YPt2(100)/V3Sb(100) was studied in r²SCAN+rVV10, where its work of separation per unit area equals 3.42 J/m^2, its closest atomic contact across the interface equals 2.44 Å and its work function of YPt2 minus that of V3Sb equals 0.395 eV.
Within r²SCAN+rVV10, cubic cadmium selenide (100)/zinc indium telluride (100) is found to have a work of separation per unit area of 1.30 J/m^2, a closest atomic contact across the interface of 2.39 Å and an interface dipole potential step ΔV of 0.564 eV.
BaPd(010)/Ga2AsP(100) [zincblende (110)], coincidence cell 2 was studied in r²SCAN+rVV10 (remark: this method failed a lab check: work of separation), where its work of separation per unit area equals 0.998 J/m^2.
Within r²SCAN+rVV10, anatase-structured titanium dioxide (101) covered by rhodium(111) (remark: this method failed a lab check: a work of adhesion's change between two substrates) is found to have an interface separation energy of 1.16 J/m^2, a W_adh (upper limit 2 × metal surface energy) of 1.16 J/m^2 and a contact angle θ of 124 °.
Fm-3m Pb(100) on I4/mmm K2MgH4(001) was studied in r²SCAN+rVV10 (remark: this method failed a lab check: work of separation), where its work of separation per unit area equals 0.351 J/m^2.
Within r²SCAN+rVV10, Pm-3m Ti3InN(100) on F-43m InSb(100) (remark: this method failed a lab check: work of separation) is found to have a work of separation per unit area of 1.96 J/m^2.
Bi2GeO5(100)/zinc germanium arsenide (100), coincidence cell 2 was studied in r²SCAN+rVV10, where its work of separation per unit area equals 1.28 J/m^2, its closest atomic contact across the interface equals 1.81 Å and its interface dipole potential step ΔV equals 0.700 eV.
R-3 CaSnO3(0001) on P63/mmc WSe2(0001) was studied in r²SCAN+rVV10, where its work of separation per unit area equals 0.457 J/m^2, its closest atomic contact across the interface equals 3.19 Å and its interface dipole potential step ΔV equals -0.590 eV.
ytterbium(111)/copper(111) was studied in r²SCAN+rVV10, where its work of separation per unit area equals 2.48 J/m^2, its closest atomic contact across the interface equals 2.69 Å and its work function of Yb minus that of Cu equals -2.16 eV.
Si2CN4(100)/Sr4P2O(001) was studied in r²SCAN+rVV10, where its work of separation per unit area equals 1.02 J/m^2, its closest atomic contact across the interface equals 2.23 Å and its interface dipole potential step ΔV equals 0.885 eV.
R-3m Sb(0001) on P63/mmc LiNbO2(0001) was studied in r²SCAN+rVV10 (remark: this method failed a lab check: work of separation), where its work of separation per unit area equals 0.595 J/m^2.
YLF(112) covered by silver(001) was studied in r²SCAN+rVV10 (remark: this method failed a lab check: a work of adhesion's change between two substrates), where its interface separation energy equals 0.410 J/m^2, its W_adh (upper limit 2 × metal surface energy) equals 0.412 J/m^2 and its contact angle θ equals 133 °.
SrAg5(0001)/palladium(111) was studied in r²SCAN+rVV10, where its work of separation per unit area equals 3.19 J/m^2, its closest atomic contact across the interface equals 2.73 Å and its work function of SrAg5 minus that of Pd equals -1.54 eV.
Within r²SCAN+rVV10, Fm-3m PbTe(110) on I4/mmm RbAgO(101) is found to have a work of separation per unit area of 0.368 J/m^2, a closest atomic contact across the interface of 2.21 Å and an interface dipole potential step ΔV of 1.97 eV.
gadolinium stannate (110)/aluminum phosphide (110) was studied in r²SCAN+rVV10, where its work of separation per unit area equals 1.48 J/m^2, its closest atomic contact across the interface equals 1.81 Å and its interface dipole potential step ΔV equals -2.28 eV.
hafnium(0001)/tungsten mononitride (0001) was studied in r²SCAN+rVV10, where its work of separation per unit area equals 5.81 J/m^2, its closest atomic contact across the interface equals 2.04 Å and its work function of Hf minus that of WN equals -2.57 eV.
Fm-3m Al(100) on P-1 Nb2Se9(001) was studied in r²SCAN+rVV10 (remark: this method failed a lab check: work of separation), where its work of separation per unit area equals 1.48 J/m^2.
Within r²SCAN+rVV10, P63/mmc Ru(0001) on P63/mmc Os(0001) is found to have a work of separation per unit area of 6.77 J/m^2, a closest atomic contact across the interface of 2.65 Å and a work function of Ru minus that of Os of -0.375 eV.
Within r²SCAN+rVV10, tin(110)/SrZnF4(101) (remark: this method failed a lab check: work of separation) is found to have a work of separation per unit area of 0.502 J/m^2.
Within r²SCAN+rVV10, MgAu(111)/silver zinc tin sulfide (001) (remark: this method failed a lab check: work of separation) is found to have a work of separation per unit area of 1.20 J/m^2.
Within r²SCAN+rVV10, cubic lead titanate (100)/t-ZrO2(001) is found to have a work of separation per unit area of 1.61 J/m^2, a closest atomic contact across the interface of 1.93 Å and an interface dipole potential step ΔV of -0.881 eV.
tantalum dioxide (110)/palladium thiophosphate (0001) was studied in r²SCAN+rVV10 (remark: this method failed a lab check: work of separation), where its work of separation per unit area equals 1.22 J/m^2.
tin dioxide (100)/InGaP2(100) [zincblende (110)] was studied in r²SCAN+rVV10, where its work of separation per unit area equals 1.17 J/m^2, its closest atomic contact across the interface equals 1.67 Å and its interface dipole potential step ΔV equals 0.359 eV.
Sr3BiN(100)/Bi2TeO6(010) was studied in r²SCAN+rVV10, where its work of separation per unit area equals 1.68 J/m^2, its closest atomic contact across the interface equals 2.10 Å and its interface dipole potential step ΔV equals -3.13 eV.
yttrium oxyfluoride (0001) covered by lanthanum(001) was studied in r²SCAN+rVV10 (remark: this method failed a lab check: a work of adhesion's change between two substrates), where its interface separation energy equals 0.640 J/m^2, its W_adh (upper limit 2 × metal surface energy) equals 0.639 J/m^2 and its contact angle θ equals 104 °.
Within r²SCAN+rVV10, platinum monogermanide (001)/Ir2Si(001) is found to have a work of separation per unit area of 3.04 J/m^2, a closest atomic contact across the interface of 2.44 Å and a work function of PtGe minus that of Ir2Si of -0.332 eV.
P-4m2 AlInAs2(100) [zincblende (110)] on P42/mnm MgF2(110) was studied in r²SCAN+rVV10, where its work of separation per unit area equals 0.451 J/m^2, its closest atomic contact across the interface equals 1.87 Å and its interface dipole potential step ΔV equals 0.413 eV.
InGaAs2(100) [zincblende (110)]/gallium antimonide (110) was studied in r²SCAN+rVV10, where its work of separation per unit area equals 1.46 J/m^2, its closest atomic contact across the interface equals 2.46 Å and its interface dipole potential step ΔV equals 0.174 eV.
SrP(10-10)/germanium(100) was studied in r²SCAN+rVV10, where its work of separation per unit area equals 1.67 J/m^2, its closest atomic contact across the interface equals 2.36 Å and its interface dipole potential step ΔV equals -1.92 eV.
niobium gallium carbide (0001)/ruthenium(0001) was studied in r²SCAN+rVV10, where its work of separation per unit area equals 5.82 J/m^2, its closest atomic contact across the interface equals 2.54 Å and its work function of Nb2GaC minus that of Ru equals -0.345 eV.
InGaSb2(100) [zincblende (110)]/copper niobium selenide (110) was studied in r²SCAN+rVV10, where its work of separation per unit area equals 0.600 J/m^2, its closest atomic contact across the interface equals 2.47 Å and its interface dipole potential step ΔV equals 0.145 eV.
Within r²SCAN+rVV10, baddeleyite-structured hafnium oxide (−111) covered by ruthenium aluminide (110) (remark: this method failed a lab check: a work of adhesion's change between two substrates) is found to have an interface separation energy of 1.49 J/m^2, a W_adh (upper limit 2 × metal surface energy) of 1.49 J/m^2 and a contact angle θ of 117 °.